Simulation summary

When In_4 on Si(111) terminated with 1 ML CH3, counted as one CH3 per top Si atom (adsorption only, no surface reaction) is calculated with r²SCAN+rVV10 (remark: this method missed its lab check), the heaped or upright form energy, taken relative to the flat-lying form is 0.26 eV.
When the etch step *Ga + *NH2 + HI(g) → *Ga-I + NH3(g) (HI turning NH2 into NH3) on GaN(10-10), with one NH2 on each top Ga and one H on each top N (0.99 nm² cell) is calculated with r²SCAN+rVV10 (remark: not checked against measurements), the net energy change from isolated reactants to isolated products is -1.01 eV and the energy of reaction for the most favourable site examined, with reactants and products at infinite separation is -1.12 eV.